DFT results

## RbLaIn2Br6 (space group R3)
EV93 results
calculated Eg (direct): 2.567 eV

## B2NP (space group P-4m2, No. 115), biaxially strained by +3% in the (110) plane, cell otherwise fixed
GW (G0W0 from r2SCAN) results
calculated Eg (direct): 2.453 eV

## Hf2GeS4Se2 (space group Cm, No. 8), -1.5% uniaxial strain parallel to [010]
vdW-DF results
calculated Eg (direct): 0.455 eV

## TiAgYS4 (space group Imma, No. 74)
HISS results
calculated Eg (direct): 1.167 eV

## InYAgNaI6 (space group R3, No. 146), (0001)-plane biaxial strain: +2%
HSE06 results
calculated Eg (direct): 3.372 eV
strain energy per atom: 2.139 meV atom⁻¹
mean in-plane stress σ∥ (positive = tensile): 0.422 GPa

## KLi2F3 (space group Immm), +1.6% biaxial strain in the (010) plane, other dimensions held
GW (G0W0 from HSE06) results
calculated Eg (direct): 11.65 eV

## Ge3S2Se4 (space group P-3m1, No. 164)
HSE06 results
remark: doubtful
calculated Eg (direct): 0.965 eV

## Cd2ZnS2Se (space group P1, No. 1)
GLLB-SC results
calculated Eg (direct): 1.394 eV

## CdBaB2O5 (space group C2, No. 5)
r2SCAN results
calculated Eg (direct): 3.738 eV

## Co4NbTa3Ge4 (space group P-43m, No. 215), +1% uniaxial strain parallel to [110]
HSE06 results
calculated Eg (direct): 1.957 eV
strain energy per atom: 1.396 meV atom⁻¹
uniaxial stress σ (positive in tension): 2.985 GPa

## Tl2HgCl2 (space group I4/mmm, No. 139)
PBEsol results
calculated Eg (direct): 2.331 eV

## SrO2 (space group Cmcm, No. 63), using the CaO2 cell parameters
HSEsol results
calculated Eg (direct): 5.045 eV